DFT results

hexagonal W2C3 in P6_3/mmc; HSE06+D3(BJ) (remark: without LO-TO splitting); highest optical phonon frequency at Γ: 786 cm-1
orthorhombic Mg2AlSi in Amm2; PET-OMat-S (machine-learned potential) (remark: without LO-TO splitting); highest optical phonon frequency at Γ: 380 cm-1